DFT results

BaAg2Sn2 (space group I4/mmm, No. 139), (100)-plane biaxial strain: +0.75% by r2SCAN (remark: without LO-TO splitting) → maximum zone-center phonon frequency (no LO-TO splitting) 145 cm⁻¹